Crystal & Space group & Functional & Calculated band gap [eV] \\
\hline
BaPb2Sr7Te10 & Amm2, #38 & PBEsol & 1.3 \\